First-principles data

Formula  Space group  Case  Functional  Remark  Result  observed
ordered AlAs0.5Sb0.5  P-4m2, No. 115  -  DFT (PBE)  -  volumetric mass density 3.888 g/cc; mean NN distance 2.575 angstrom; unit-cell parameter a 4.236 angstrom; cell length c 11.93 angstrom; average nearest-neighbor distance at the 4-coordinate Al site 2.592 angstrom  -
Al5Hg  P2/m, No. 10  -  DFT (PBE)  -  volumetric mass density 5.165 g/cc; mean NN distance 2.820 angstrom; unit-cell parameter a 5.068 angstrom; unit-cell parameter b 2.966 angstrom; cell length c 7.191 angstrom; lattice angle β of the conventional cell 93.79 deg  -
wurtzite BeTe  -  -  DFT (PBE)  -  volumetric mass density 4.996 g/cc; mean NN distance 2.449 angstrom; unit-cell parameter a 3.990 angstrom; cell length c 6.586 angstrom; closest interatomic contact involving beryllium 2.449 angstrom  BeTe (zincblende, F-43m): density = 5.09 g/cm³ (calculated (X-ray) density)
TiNb2CN2  P-6m2  -  DFT (PBEsol)  -  volumetric mass density 7.212 g/cc; mean NN distance 2.188 angstrom; unit-cell parameter a 2.949 angstrom; cell length c 8.365 angstrom; average nearest-neighbor distance at the 6-coordinate Nb site 2.222 angstrom  -
Ru3Ta  P63/mmc, No. 194  -  DFT (PBE)  -  volumetric mass density 13.57 g/cc; mean NN distance 2.720 angstrom; unit-cell parameter a 5.588 angstrom; cell length c 4.382 angstrom; closest interatomic contact involving ruthenium 2.719 angstrom  -
TaZr  Cmmm, No. 65  -  DFT (PBEsol)  -  volumetric mass density 11.63 g/cc; mean NN distance 2.911 angstrom; unit-cell parameter a 3.340 angstrom; unit-cell parameter b 4.770 angstrom; cell length c 4.880 angstrom; closest interatomic contact involving tantalum 2.911 angstrom  -
cubic TiBaO3  -  +0.8% (001) biaxial strain  DFT (PBE)  -  volumetric mass density 5.859 g/cc; mean NN distance 2.184 angstrom; shortest O–X distance (X in the first shell) 2.003 angstrom; longest center-to-vertex distance in the O coordination polyhedron 2.031 angstrom; out-of-plane strain ε⊥ for the (001) orientation -0.567 %  unstrained TiBaO3 (cubic, Pm-3m): density = 6.02 g/cm³
CSi3  R3m, No. 160  -  DFT (PBE)  -  volumetric mass density 2.694 g/cc; mean NN distance 2.031 angstrom; unit-cell parameter a 3.407 angstrom; cell length c 17.71 angstrom; average nearest-neighbor distance at the 4-coordinate C site 2.012 angstrom  -
VTiSi  F-43m  -  DFT (PBEsol)  -  volumetric mass density 4.043 g/cc; mean NN distance 2.567 angstrom; unit-cell parameter a 5.929 angstrom; average nearest-neighbor distance at the 8-coordinate Ti site 2.567 angstrom  -
gamma-AgMgSb  -  +2.4% (001) biaxial strain  DFT (PBEsol)  -  volumetric mass density 6.133 g/cc; mean NN distance 2.818 angstrom; shortest Sb–X distance (X in the first shell) 2.818 angstrom; longest center-to-vertex distance in the Sb coordination polyhedron 2.818 angstrom; out-of-plane strain ε⊥ for the (001) orientation -3.213 %  -
TlAgLi2  Fm-3m, No. 225  -  DFT (PBE)  -  volumetric mass density 7.493 g/cc; mean NN distance 2.863 angstrom; unit-cell parameter a 6.612 angstrom; average nearest-neighbor distance at the 8-coordinate Tl site 2.863 angstrom  -
CuZnO2  P-4m2  -  DFT-LDA  -  volumetric mass density 6.099 g/cc; mean NN distance 1.916 angstrom; unit-cell parameter a 3.156 angstrom; average nearest-neighbor distance at the 4-coordinate Cu site 1.917 angstrom  -
Pt3FeB4  Pm, No. 6  -  DFT (PBEsol)  -  volumetric mass density 14.35 g/cc; mean NN distance 1.997 angstrom; unit-cell parameter a 4.124 angstrom; unit-cell parameter b 3.189 angstrom; cell length c 6.182 angstrom; lattice angle β of the conventional cell 103.1 deg  -
Te  Pm-3m  -  PBE+D3(BJ)  -  volumetric mass density 6.764 g/cc; mean NN distance 3.152 angstrom; unit-cell parameter a 3.152 angstrom; closest interatomic contact involving tellurium 3.152 angstrom  Te (hexagonal chains, P3121): density = 6.25 g/cm³ (298 K)
Zr2Si3C3Sn2  R3m  -  DFT-LDA  -  volumetric mass density 5.645 g/cc; mean NN distance 2.171 angstrom; unit-cell parameter a 3.171 angstrom; cell length c 54.73 angstrom; average distance from the Zr site to its first coordination shell 3.014 angstrom  -
1T-PtS2  -  -  rev-vdW-DF2  -  volumetric mass density 7.913 g/cc; mean NN distance 2.404 angstrom; unit-cell parameter a 3.587 angstrom; cell length c 4.882 angstrom; average nearest-neighbor distance at the 3-coordinate S site 2.404 angstrom  density = 7.85 g/cm³ (hexagonal, 298 K), a = 3.54, c = 5.02 Å (CdI2 type (C6))
Ag2ClBr  Amm2  -  DFT (PBEsol)  -  volumetric mass density 6.495 g/cc; mean NN distance 2.742 angstrom; unit-cell parameter a 3.828 angstrom; unit-cell parameter b 3.751 angstrom; cell length c 11.79 angstrom; average distance from the Ag site to its first coordination shell 2.921 angstrom  -
ordered Ba0.5Sr0.5HfO3  P4/mmm, No. 123  -  DFT (PBEsol)  -  volumetric mass density 8.019 g/cc; mean NN distance 2.224 angstrom; unit-cell parameter a 4.125 angstrom; cell length c 8.249 angstrom; average nearest-neighbor distance at the 12-coordinate Sr site 2.891 angstrom  -
NbVCa2O6  P4/mmm, No. 123  -  DFT (PBE)  -  volumetric mass density 4.354 g/cc; mean NN distance 2.095 angstrom; unit-cell parameter a 3.933 angstrom; cell length c 7.889 angstrom; average nearest-neighbor distance at the 6-coordinate V site 1.966 angstrom  -
SrPbPI  Pmm2  -  PBE+D3(BJ)  -  volumetric mass density 4.349 g/cc; mean NN distance 2.880 angstrom; unit-cell parameter a 4.249 angstrom; unit-cell parameter b 4.826 angstrom; cell length c 8.430 angstrom; average nearest-neighbor distance at the 4-coordinate P site 2.814 angstrom  -
AuAlNCl  R3m  -  PBE+D3(BJ)  -  volumetric mass density 5.902 g/cc; mean NN distance 2.085 angstrom; unit-cell parameter a 3.794 angstrom  -
ordered HgMnSe0.5Te1.5  P3m1, No. 156  -  DFT (PBE)  -  volumetric mass density 6.969 g/cc; unit-cell parameter a 3.681 angstrom; cell length c 19.75 angstrom; average distance from the Hg site to its first coordination shell 3.716 angstrom  -
LaPdSn  P-62m  -  DFT (PBEsol)  -  volumetric mass density 8.694 g/cc; mean NN distance 2.928 angstrom; unit-cell parameter a 7.590 angstrom; cell length c 4.181 angstrom; average nearest-neighbor distance at the 9-coordinate Pd site 2.998 angstrom  -
antifluorite Li2S  Fm-3m  +2.4% biaxial strain in the (110) plane  DFT (PBE)  -  volumetric mass density 1.586 g/cc; mean NN distance 2.477 angstrom; shortest Li–X distance (X in the first shell) 2.477 angstrom; longest center-to-vertex distance in the Li coordination polyhedron 2.523 angstrom; out-of-plane strain ε⊥ for the (110) orientation -1.006 %  unstrained Li2S (Fm-3m): density = 1.66 g/cm³
AlCu  Pm-3m, No. 221  -  DFT (PBEsol)  -  volumetric mass density 5.793 g/cc; mean NN distance 2.564 angstrom; unit-cell parameter a 2.960 angstrom; average nearest-neighbor distance at the 8-coordinate Cu site 2.564 angstrom  AlCu (body-centered orthorhombic): density = 5.13 g/cm³
Fe2PtNi  R3m  -  DFT (PBEsol)  -  volumetric mass density 12.27 g/cc; mean NN distance 2.509 angstrom; unit-cell parameter a 2.618 angstrom; cell length c 24.98 angstrom; average nearest-neighbor distance at the 12-coordinate Fe site 2.582 angstrom  -
perovskite TaKO3  -  -1.6% (001) biaxial strain  DFT (PBEsol)  -  volumetric mass density 7.194 g/cc; mean NN distance 2.134 angstrom; shortest O–X distance (X in the first shell) 1.963 angstrom; longest center-to-vertex distance in the O coordination polyhedron 2.007 angstrom; out-of-plane strain ε⊥ for the (001) orientation 0.576 %  unstrained TaKO3 (perovskite, Pm-3m): density = 6.97 g/cm³
MoZrCN  P4/mmm  -  DFT (PBEsol)  -  volumetric mass density 8.016 g/cc; mean NN distance 2.205 angstrom; unit-cell parameter a 3.118 angstrom; cell length c 4.542 angstrom; average nearest-neighbor distance at the 6-coordinate Mo site 2.227 angstrom  -
Zn2PI  P3m1, No. 156  -  PBE+D3(BJ)  -  volumetric mass density 4.749 g/cc; mean NN distance 2.407 angstrom; unit-cell parameter a 4.041 angstrom; cell length c 7.135 angstrom; average nearest-neighbor distance at the 4-coordinate P site 2.317 angstrom  -
RuV3CN3  P3m1, No. 156  -  DFT (PBEsol)  -  volumetric mass density 7.239 g/cc; mean NN distance 2.013 angstrom; unit-cell parameter a 2.763 angstrom; cell length c 10.68 angstrom; average nearest-neighbor distance at the 6-coordinate V site 2.052 angstrom  -
PdMn3N antiperovskite  -  collinear AFM, moments changing sign from one (111) plane to the next  DFT (PBE)  doubtful  volumetric mass density 7.985 g/cc  -
Al8ZrSr  C2/m, No. 12  -  r2SCAN meta-GGA  -  volumetric mass density 3.257 g/cc; mean NN distance 2.740 angstrom; unit-cell parameter a 12.75 angstrom; unit-cell parameter b 4.543 angstrom; cell length c 7.390 angstrom; lattice angle β of the conventional cell 109.9 deg  -